At the r2SCAN+SOC level, W$_{2}$Mo (Cmcm) (under biaxial strain of +2.4% in the (001) plane, other dimensions fixed) shows a near-Fermi-level density of states (DOS, window half-width ≈ 0.2 eV) of 0.430 states/eV per atom.
At the DFT-PBEsol level, L12 TiCo$_{3}$ (Pm$\bar{3}$m) (+3% isotropic strain within the (110) plane) (remark: doubtful) shows a near-Fermi-level density of states (DOS, window half-width ≈ 0.2 eV) of 1.195 states/eV per atom.
According to PBEsol+SOC, Ni$_{5}$Cu$_{2}$Sn (I4/mmm) has a near-Fermi-level density of states (DOS, window half-width ≈ 0.2 eV) of 0.926 states/eV per atom.
According to DFT-r2SCAN, CuSiP$_{2}$ (I$\bar{4}$2d) has a near-Fermi-level density of states (DOS, window half-width ≈ 0.2 eV) of 0.542 states/eV per atom.
At the DFT (LDA) level, Ba$_{2}$IrN$_{6}$ (Fm$\bar{3}$m) (constrained to the Ba$_{2}$IrO$_{6}$ lattice) shows a near-Fermi-level density of states (DOS, window half-width ≈ 0.2 eV) of 1.232 states/eV per atom.
At the AM05 level, Tl$_{2}$PdSe$_{2}$ (Immm) shows a near-Fermi-level density of states (DOS, window half-width ≈ 0.2 eV) of 0.161 states/eV per atom.
According to DFT (LDA), TiPtGe (P4/nmm) (+2.25% isotropic strain within the (001) plane) has a near-Fermi-level density of states (DOS, window half-width ≈ 0.2 eV) of 0.425 states/eV per atom.
At the DFT-r2SCAN level, Al$_{4}$Fe$_{2}$IrRh (P4/mmm) (constrained to the Ti$_{4}$Fe$_{2}$IrRh lattice) shows a near-Fermi-level density of states (DOS, window half-width ≈ 0.2 eV) of 0.581 states/eV per atom, a spin polarization around the Fermi energy of -64.09 % and a maximum atom-resolved spin moment of 1.265 Bohr magnetons.
At the HISS level, LuGeSi (Cmcm) shows a near-Fermi-level density of states (DOS, window half-width ≈ 0.2 eV) of 0.300 states/eV per atom.
At the DFT-PBEsol level, Ti$_{5}$Ru$_{3}$ (P4/mmm) (+0.8% isotropic strain within the (100) plane) shows a near-Fermi-level density of states (DOS, window half-width ≈ 0.2 eV) of 0.712 states/eV per atom, an energy relative to the unstrained structure of 2.264 meV per atom and a mean in-plane stress (negative in compression) of 3.127 GPa.
At the DFT-PBEsol level, L11 PtCu (R-3m) (+1.6% biaxial strain in the (10-10) plane) shows a near-Fermi-level density of states (DOS, window half-width ≈ 0.2 eV) of 0.423 states/eV per atom, an average v$_{F}$ of 7.463 10⁵ m/s, an energy relative to the unstrained structure of 7.471 meV per atom and a mean in-plane stress (negative in compression) of 5.620 GPa.
According to HISS, ReFeCoGe (F$\bar{4}$3m) has a near-Fermi-level density of states (DOS, window half-width ≈ 0.2 eV) of 0.314 states/eV per atom, a spin polarization around the Fermi energy of 46.93 %, an arithmetic mean of the Voigt and Reuss shear moduli of 41.76 GPa, a Young's modulus (Voigt–Reuss–Hill average) of 117.7 GPa, a C$_{11}$ of 223.6 GPa and a C$_{12}$ of 211.7 GPa.
According to DFT (LDA), WNi$_{7}$ (Fm$\bar{3}$m) (+1.6% uniaxial deformation along [111]) has a near-Fermi-level density of states (DOS, window half-width ≈ 0.2 eV) of 1.147 states/eV per atom.
According to rMS-RPBEl, FePt$_{6}$Hg (P4/mmm) has a near-Fermi-level density of states (DOS, window half-width ≈ 0.2 eV) of 0.772 states/eV per atom, a spin polarization around the Fermi energy of 4.55 % and a maximum atom-resolved spin moment of 3.421 Bohr magnetons.
At the r2SCAN+SOC level, TiMoSi$_{2}$C$_{4}$ (P3m1) shows a near-Fermi-level density of states (DOS, window half-width ≈ 0.2 eV) of 0.226 states/eV per atom.
At the PBEsol+D3(BJ) level, Te (Pm-3m) (at 6 GPa) shows a near-Fermi-level density of states (DOS, window half-width ≈ 0.2 eV) of 0.471 states/eV per atom and an average v$_{F}$ of 17.52 10⁵ m/s.
According to DFT-PBEsol, MgLa$_{2}$FeSe$_{6}$ (R$\bar{3}$) has a near-Fermi-level density of states (DOS, window half-width ≈ 0.2 eV) of 0.687 states/eV per atom, a spin polarization around the Fermi energy of -63.48 % and a maximum atom-resolved spin moment of 1.333 Bohr magnetons.
According to DFT-HSE06, HfTiNbSn (P4mm) has a near-Fermi-level density of states (DOS, window half-width ≈ 0.2 eV) of 0.453 states/eV per atom and an average v$_{F}$ of 5.083 10⁵ m/s.
According to rVV10, WTiTe$_{4}$ (Cm) has a near-Fermi-level density of states (DOS, window half-width ≈ 0.2 eV) of 0.699 states/eV per atom.
According to PBEsol+SOC, FeMnO3 (P21/m) has a near-Fermi-level density of states (DOS, window half-width ≈ 0.2 eV) of 0.374 states/eV per atom, a maximum atom-resolved spin moment of 3.630 Bohr magnetons and a maximum absolute local orbital moment of 0.049 Bohr magnetons.
At the DFT-PBEsol level, Lu$_{6}$In$_{2}$N (Fm$\bar{3}$m) (constrained to the Sc$_{6}$In$_{2}$N lattice) shows a near-Fermi-level density of states (DOS, window half-width ≈ 0.2 eV) of 0.651 states/eV per atom, an arithmetic mean of the Voigt and Reuss shear moduli of 67.09 GPa, a Young's modulus (Voigt–Reuss–Hill average) of 169.7 GPa, a C$_{11}$ of 194.4 GPa, a C$_{12}$ of 83.00 GPa and a C$_{44}$ of 75.97 GPa.
At the DFT-PBEsol level, Fe2In (P-3m1) shows a near-Fermi-level density of states (DOS, window half-width ≈ 0.2 eV) of 0.530 states/eV per atom, an average v$_{F}$ of 4.789 10⁵ m/s, a spin polarization around the Fermi energy of -20.07 % and a maximum atom-resolved spin moment of 2.396 Bohr magnetons.
According to DFT-PBEsol, Mg5Cu3 (Cmmm) has a near-Fermi-level density of states (DOS, window half-width ≈ 0.2 eV) of 0.309 states/eV per atom.
At the LDA (VWN) level, Na$_{2}$LiFeH$_{6}$ (Fm$\bar{3}$m) (remark: doubtful: the run may have ended in a false, metastable or unconverged electronic or spin state) shows a near-Fermi-level density of states (DOS, window half-width ≈ 0.2 eV) of 1.315 states/eV per atom and a maximum atom-resolved spin moment of 0.000 Bohr magnetons.
According to MVS, Fe$_{4}$PtNi (Cmmm) (under biaxial strain of +1.6% in the (001) plane, other dimensions fixed) has a near-Fermi-level density of states (DOS, window half-width ≈ 0.2 eV) of 0.879 states/eV per atom, a spin polarization around the Fermi energy of -69.41 % and a maximum atom-resolved spin moment of 2.987 Bohr magnetons.
At the SCAN level, IrGe (Pnma) shows a near-Fermi-level density of states (DOS, window half-width ≈ 0.2 eV) of 0.510 states/eV per atom.
At the SG4 level, Hf$_{2}$Ni$_{2}$Au (P4/mbm) (-2% isotropic strain within the (100) plane) shows a near-Fermi-level density of states (DOS, window half-width ≈ 0.2 eV) of 0.500 states/eV per atom, an energy relative to the unstrained structure of 11.90 meV per atom and a mean in-plane stress (negative in compression) of -6.291 GPa.
At the rVV10 level, Tl$_{4}$SSe (C2/m) (under biaxial strain of -2.4% in the (010) plane, other dimensions fixed) shows a near-Fermi-level density of states (DOS, window half-width ≈ 0.2 eV) of 0.080 states/eV per atom, an energy relative to the unstrained structure of 6.759 meV per atom and a mean in-plane stress (negative in compression) of -1.485 GPa.
According to DFT-r2SCAN, SnGeCSi$_{5}$ (P222) (+3% strain along the [001] axis, no transverse cell relaxation) has a near-Fermi-level density of states (DOS, window half-width ≈ 0.2 eV) of 0.119 states/eV per atom, an energy relative to the unstrained structure of 8.646 meV per atom and a uniaxial stress (tension positive) of 4.845 GPa.
According to DFT-PBEsol, SrYGa$_{8}$ (C2/m) has a near-Fermi-level density of states (DOS, window half-width ≈ 0.2 eV) of 0.331 states/eV per atom.
At the DFT-PBEsol level, AuCuFe$_{2}$O$_{4}$ (P$\bar{6}$m2) (+2.4% isotropic strain within the (0001) plane) (remark: doubtful: it relaxed to a cell whose proportions differ from the given one's by over 8%) shows a near-Fermi-level density of states (DOS, window half-width ≈ 0.2 eV) of 0.920 states/eV per atom, a spin polarization around the Fermi energy of -94.92 %, a maximum atom-resolved spin moment of 0.977 Bohr magnetons, an energy relative to the unstrained structure of 8.362 meV per atom and a mean in-plane stress (negative in compression) of 5.504 GPa.
At the DFT-PBEsol level, Ni$_{7}$Au$_{2}$ (P$\bar{3}$1m) shows a near-Fermi-level density of states (DOS, window half-width ≈ 0.2 eV) of 1.711 states/eV per atom, a spin polarization around the Fermi energy of -78.69 % and a maximum atom-resolved spin moment of 0.605 Bohr magnetons.